First-principles data

PET-OMAD-S (machine-learned potential) gives Mg3Zn2Te5 [I-4m2] (+2.25% uniaxial strain along [001]) a mean atomic volume of 31.3 A^3/atom.

DFT-HSE06 predicts that Zn2SeTe [P3m1] has a calculated bandgap of 1.48 eV. Experimentally, ZnSe0.5Te0.5 (alloy, F-43m) has a band gap of 2.12 eV.

DFT-r2SCAN gives K3NaCl4 [Cmmm] a directionally averaged hole effective mass (harmonic mean) of 1.639 m₀.

DFT-r2SCAN predicts that MgCd2Te3 [Cmc2_1] (ε_[001] = -1.5%, uniaxial) has an εs of 9.1.

vdW-DF-cx gives Zr2TeSe6 [C2/m] an electron effective mass m* of 0.45 m₀.

SevenNet-l3i5 (machine-learned potential) predicts that Ru5PdSi4 [P4/mmm] has a lowest optical phonon frequency at Γ (imaginary shown as negative) of 23.13 cm^-1.

DFT-r2SCAN predicts that Cs2TlTaSe4 [I-42m] has a lowest optical phonon frequency at Γ (imaginary shown as negative) of 28.32 cm^-1, a mean electronic dielectric constant ε∞ of 4.431, an orientationally averaged refractive index in the long-wavelength limit of 2.105 and a double refraction (ne − no) of 0.355.

PET-OMat-S (machine-learned potential) gives MoRh2Zn [P4/mmm] a Hill-averaged shear modulus GH of 99.64 GPa, a Hill Young's modulus EH of 257.0 GPa, a c11 of 362.5 GPa, a c12 of 111.2 GPa, a c13 of 157.9 GPa and a c33 of 260.2 GPa.